Simulation summary

compound	symmetry	system	functional	remark	E_vac − EF [eV]
SrIrIn2	-	(001) film, about 8 Å thick, with Ga for the outermost In	rMS-RPBEl	doubtful	3.5
Ba2Au(100) surface	I4/mcm, No. 140	11.8 Å thin film	DFT (r2SCAN)	-	2.3
TiPdAu2(100) surface	Pmmn, No. 59	9.4 Å thin film	DFT (PBEsol)	-	4.9
MgPtPdGe(110) surface	F-43m, No. 216	8.8 Å thin film	DFT (r2SCAN)	-	4.3